Calculated properties

crystal  system  functional  remark  correlation energy U including structural relaxation [eV]
oxygen interstitial defect in amorphous In-Ga-Zn oxide of metal composition In:Ga:Zn = 10:1:1  site forming a peroxide in charge state 0, one O bonded to Zn (2.00 Å) and In (2.14 Å), the other to two In (2.17 and 2.41 Å)  DFT-r2SCAN  a learned potential made the glass; not checked against measurements, and a related check on crystals missed; a single hole may be bound too weakly; one site in one model; a lower form of another sort isn't counted  -0.46